Simulation summary

Within PBE+D3(BJ), SnTiS2Se2 (P3m1, #156) is found to have an atomic volume of 21.2 Å³/atom.

Cd3HgS4 (Cmmm) was studied in PBEsol, where its computed energy gap equals 0.00 eV.